Computed values

Within r2SCAN+rVV10, C7H7BO3 [C2/c] is found to have a mean Bader effective charge QB of C of 0.02 e, a mean Bader effective charge QB of H of 0.23 e, a mean Bader effective charge QB of B of 2.30 e and a mean Bader effective charge QB of O of -1.37 e. Within r2SCAN+U, CaMnO3 [I4/mcm] is found to have an electron effective mass mn* (density of states) of 0.94 m₀, a NC (300 K) of 2.3e+19 cm^-3, a spacing of the two lowest conduction bands in the spin channel of the CBM of 0.50 eV, a valence-band hole effective mass of 2.0 m₀, a valence band DOS mass of 6.1 m₀ and an effective density of states in the valence band at 300 K of 3.7e+20 cm^-3. Within r2SCAN, La3Cu4P4 [Immm] is found to have a calculated band gap of 0.0 eV. Within r2SCAN+rVV10, Ba3Ge4P6 [P21/m] is found to have an incompressibility of 52 GPa. La4Pt2Au5 [P2/m] was studied in r2SCAN, where its density of electronic states at εF equals 0.64 per eV per atom. Within r2SCAN, Sc4C [P-3m1] is found to have an electric field gradient Vzz at C of 0.52 ×10²¹ V/m² and an electric field gradient asymmetry η at the carbon nucleus of 0.00. Nb4SnGeC2 [P-6m2] was studied in r2SCAN, where its elastic shear modulus equals 86.0 GPa, its Young's modulus equals 223 GPa, its Poisson's ratio (μ) equals 0.30, its crystallographic density Dx equals 8.06 g/cm^3, its B equals 183 GPa and its universal anisotropy equals 0.78. Within HSE06, BaCaI4 [P2/m] is found to have a calculated band gap of 4.2 eV. Within r2SCAN, Ra3IrO6 [C2/m] is found to have an electron effective mass mn* (density of states) of 1.8 m₀, a NC (300 K) of 6.1e+19 cm^-3, a spacing of the two lowest conduction bands in the spin channel of the CBM of 0.24 eV, a valence-band hole effective mass of 3.6 m₀, a valence band DOS mass of 5.1 m₀ and an effective density of states in the valence band at 300 K of 2.9e+20 cm^-3. Within HSE06, Ba5(PO4)3F [P63/m] is found to have a calculated band gap of 6.9 eV. Ra2US6 [P42/nmc] was studied in r2SCAN+rVV10, where its magnetisation μ0M equals 0.095 T. Within r2SCAN, hexagonal Laves phase YbRu2 is found to have a worst-axis ρ0λ of 12.8 ×10⁻¹⁶ Ω m² and a transport spin polarization of 42 %.